Formula; System; Theory; Remark; Result
reaction of gaseous SiHCl3 with Si(CH3)3(N(CH3)2) to give SiHCl2N(CH3)2 and SiCl(CH3)3; -; r2SCAN-D4//ωB97X-D3(BJ); "not checked against measurements; part of the path wasn't followed, so the barrier may be higher"; activation enthalpy at 298 K (from separated reactants, singlet path) 88.7 kJ/mol
the gas-phase abstraction Rh(EtCp)(cod) + OH → Rh(cyclo[CH2CH2CHCHCH2CHCHCH])(EtCp) + H2O; cod: 1,5-cyclooctadiene; ωB97M-V//ωB97X-D3(BJ); this method missed its lab check on activation energies; activation enthalpy at 298 K (from separated reactants, doublet path) -4.2 kJ/mol
bimolecular gas-phase exchange AlHF2 + SiH4 → AlH2F + SiH3F; -; CCSD(T)//ωB97X-D3(BJ); "not checked against measurements; the saddle lies below the separated products"; activation enthalpy at 298 K (from separated reactants, singlet path) 54.2 kJ/mol
protolytic elimination of HF from RuF5 + H2O2 to form Ru(OOH)F4 in the gas phase; -; PW6B95-D3(BJ)//ωB97X-D3(BJ) (ωB97X-V for some structures); the same calculation in ωB97M-V missed its lab check on activation energies; activation enthalpy at 298 K (from separated reactants, quartet path) -25.6 kJ/mol
protolytic elimination of HBr from MoO2Br2 + CH3SH to form MoO2(CH3S)Br in the gas phase; -; CCSD(T)//ωB97X-D3(BJ); "the same calculation in ωB97M-V missed its lab check on activation energies; its basis overbinds saddles with such heavy atoms, so the barrier is probably too low"; activation enthalpy at 298 K (from separated reactants, singlet path) 57.0 kJ/mol
protolytic elimination of H2 from SiH3N(CH3)2 + PH3 to form CH3N(CH3)SiH2PH2 in the gas phase; -; r2SCAN-D4//ωB97X-D3(BJ); the same calculation in ωB97M-V missed its lab check on activation energies; activation enthalpy at 298 K (from separated reactants, singlet path) 180.3 kJ/mol
protolytic elimination of HBr from BBr3 + PH3 to form BBr2PH2 in the gas phase; -; CCSD(T)//ωB97X-D3(BJ); "the same calculation in ωB97M-V missed its lab check on activation energies; its basis overbinds saddles with such heavy atoms, so the barrier is probably too low"; activation enthalpy at 298 K (from separated reactants, singlet path) 111.6 kJ/mol
bimolecular gas-phase abstraction step GeH3 + TaCl5 → GeH3Cl + TaCl4; -; ωB97M-V//ωB97X-D3(BJ); "this method missed its lab check on activation energies; strong spin-orbit coupling is left out"; activation enthalpy at 298 K (from separated reactants, doublet path) -25.5 kJ/mol